Computed values

r²SCAN run on monoclinic CuGaAl2O5 (P21/m, monoclinic) finished: V/N = 10.0 Å^3/atom
r2SCAN+rVV10 run on tetragonal La2FeS4 (I-42d, tetragonal) finished: maximum on-site magnetic moment = 3.43 Bohr magnetons, magnetisation μ0M = 0.00 T, E(lowest non-FM order) − E(FM) = -8 meV per magnetic atom
r²SCAN run on AlWO4 (C2/m), (31-1) surface finished: specific surface energy = 1.48 J m⁻²
r2SCAN+U run on Li3Fe2O5 (Cc) finished: maximum on-site magnetic moment = 3.90 Bohr magnetons, magnetisation μ0M = 0.00 T, E(lowest non-FM order) − E(FM) = -42 meV per magnetic atom
HSE run on monoclinic Ra2ZrO4 (P21/c, monoclinic) finished: HSE06 Young's modulus = 57 GPa, shear modulus μ = 22 GPa, volumetric elastic modulus = 53 GPa, minimum shear modulus = 10.6 GPa, κ_min = 0.51 W/(m K)
r2SCAN+U run on orthorhombic Mn5SiO12(010) surface (Cmmm, orthorhombic) finished: specific surface energy = 1.25 J m⁻²
r2SCAN+rVV10 run on orthorhombic Mg2CrBi (Cmcm, orthorhombic) finished: formation energy per atom = -0.12 eV per atom
r2SCAN+rVV10 run on LaCu3Sb2 (P6/mmm) finished: V/N = 20.2 Å^3/atom